Computed values

- gold (Fm$\bar{3}$m), substitutional Al on the Au site at the maximum of the generalized stacking fault energy (GSFE) curve for 1/6[11$\bar{2}$] slip on the (111) plane: r2SCAN Bader charge of Al at the site nearest the fault plane 1.84 e, nearest-neighbor distance of Al on the site nearest the fault plane 2.759 Å, Bader charge of Al far from the fault 1.79 e, d$_{NN}$(Al) far from the fault 2.865 Å, relaxation volume Ω$_{rel}$ in the bulk-like region distant from the fault -2.8 Å³
- hydroxylated α-Al$_{2}$O$_{3}$(0001) surface with 15.3 bridging OH groups per nm², surface Al atom (bonded to 5 O; 1.4 Å below the adsorbate-free surface's top heavy atom) beside intact adsorbed MoOCl4, adsorbate coverage of 0.73 per nm²: r²SCAN on r²SCAN+rVV10 geometries (remark: a bond of the surface opens) Bader charge on Al in the ground state 2.50 e, Bader charge on core-ionised Al, counting the hole's positive charge 2.96 e
- excess Al atom in non-crystalline Y$_{2}$O$_{3}$, net charge +3, mean of per-cell minimum-energy sites: r2SCAN (remark: a learned potential made the glass) q$_{Bader}$(Al) 2.56 e, net magnetic moment (spin) 0 μ_B
- Al adatom on free-standing 1H-phase MoS$_{2}$ monolayer with three missing S columns about a single ring, at the site where it adsorbs: r²SCAN+rVV10 q$_{Bader}$(Al) 1.19 e, Hirshfeld-partitioned spin magnetization on Al 0.05 μ_B, net magnetic moment (spin) 1 μ_B, shortest Al-Mo distance 2.50 Å
- clean NiAl(110), surface Al atom (bonded to 6 Ni and 4 Al, and to I of the adsorbate; 0.1 Å above the adsorbate-free surface's top heavy atom; one of 2 alike) beside intact adsorbed TiI4, adsorbate coverage of 1.08 per nm²: r²SCAN on r²SCAN+rVV10 geometries (remark: at best metastable, as a reacted form is lower) Bader charge on Al in the ground state 1.63 e, Bader charge on core-ionised Al, counting the hole's positive charge 0.03 e
- gallium mononitride (P6$_{3}$mc), Ga-site Al at the (0001) ESF, in the q = 0 charge state: r2SCAN Bader charge of Al at the site nearest the fault plane 2.49 e, nearest-neighbor distance of Al on the site nearest the fault plane 1.897 Å, Bader charge of Al far from the fault 2.50 e, d$_{NN}$(Al) far from the fault 1.896 Å, relaxation volume Ω$_{rel}$ in the bulk-like region distant from the fault -2.0 Å³
- AlN(0001), with three F for every four top Al atoms, surface Al atom (bonded to 3 N, and to Cl of the adsorbate; 1.7 Å below the adsorbate-free surface's top heavy atom) beside reacted AlCl3 (split into AlCl2 (on Al and F) and Cl (on Al)), coverage 1.00 per nm²: r²SCAN on r²SCAN+rVV10 geometries (remark: the slab has an unscreened polarization field; other products may be lower) Bader charge on Al in the ground state 2.40 e, Bader charge on core-ionised Al, counting the hole's positive charge 2.65 e
- hafnium zirconate (Pc), Al$_\text{Zr}$–C$_\text{O}$, polar orthorhombic phase, Hf and Zr in alternate (001) planes, charge +3, on the O site with 2 Zr at 2.04 to 2.16 Å and 1 Hf at 2.13 Å, atom: Al with 5 O at 1.80 to 2.33 Å, 1 C at 1.96 Å, 1 Hf at 2.89 Å and 1 Zr at 2.89 Å, part of the defect: r2SCAN ground-state Bader charge of Al 2.47 e
- interstitial Al in porous organosilicate glass (SiCOH) (methyl:Si ratio 2:3), q = +1, cell-to-cell mean: r2SCAN (remark: the glass is a bond-switching model) Bader atomic charge of Al at the migration starting point 2.42 e, total spin magnetic moment at the initial NEB endpoint 0 μ_B, nearest-neighbor distance of Al in the initial state of migration 1.57 Å, glass strain energy at the initial minimum of the migration path 6.10 eV
- elemental tantalum (Im$\bar{3}$m), Al_Ta at the (112) CTB, with an in-plane translation away from the ideal structure: r2SCAN Bader charge of Al at the site nearest the fault plane 0.02 e, nearest-neighbor distance of Al on the site nearest the fault plane 2.841 Å, Bader charge of Al far from the fault -0.07 e, d$_{NN}$(Al) far from the fault 2.879 Å, relaxation volume Ω$_{rel}$ in the bulk-like region distant from the fault -2.1 Å³
- rhombohedral LaAlO3 (R-3c), F on O's site, charge +1, atom: Al with 5 O at 1.82 to 1.88 Å and 1 F at 2.02 Å, 2.0 Å from the defect: r2SCAN ground-state Bader charge of Al 2.52 e, change in Al Bader charge relative to the perfect crystal 0.00 e
- excess Al atom in non-crystalline SnO$_{2}$, q = +3, cell-to-cell mean: r2SCAN (remark: a learned potential made the glass) Bader charge on the aluminum (Al) atom at the migration transition state 2.56 e, M$_{tot}$ (migration transition state) 0 μ_B, distance between Al and the closest neighboring atom in the activated state of migration 1.74 Å, host strain energy at the saddle point of the hop 6.20 eV